rev-vdW-DF2 gives CHC adlayer on Al-terminated Al3Ta(110) (1.4 nm² cell) (remark: not checked against measurements; the surface itself rearranges; may be far too high, as forms that rebuild the surface were set aside) a mean formation energy per adsorbate (10.8 per nm², against CH4(g) and H2(g)) of 3.61 eV.
optB88-vdW//rev-vdW-DF2 predicts that an adlayer of NH on Ni(111) (0.85 nm² cell) (remark: not checked against measurements; the surface itself rearranges) has a mean formation energy per adsorbate (11.8 per nm², against NH3(g) and H2(g)) of 0.31 eV, a mean formation energy per adsorbate (13.0 per nm², against NH3(g) and H2(g)) of 0.50 eV and a mean formation energy per adsorbate (14.2 per nm², against NH3(g) and H2(g)) of 0.66 eV.
r2SCAN+rVV10//rev-vdW-DF2 gives an adlayer of CH3O on Mo/Si-terminated tetragonal MoSi2(110) (1.25 nm² cell) (remark: not checked against measurements; the surface itself rearranges; at best metastable in rev-vdW-DF2; may be far too high, as forms that rebuild the surface were set aside) a mean formation energy per adsorbate (11.2 per nm², against CH4(g), H2O(g) and H2(g)) of 0.84 eV and a mean formation energy per adsorbate (12.8 per nm², against CH4(g), H2O(g) and H2(g)) of 1.48 eV.
r2SCAN+rVV10//rev-vdW-DF2 predicts that C2H5 adlayer on Al-terminated Al3Ti(110) (1.4 nm² cell) (remark: not checked against measurements; the surface itself rearranges; at best metastable in rev-vdW-DF2; may be far too high, as forms that rebuild the surface were set aside) has a mean formation energy per adsorbate (7.1 per nm², against CH4(g) and H2(g)) of 1.54 eV and a mean formation energy per adsorbate (10.0 per nm², against CH4(g) and H2(g)) of 2.23 eV.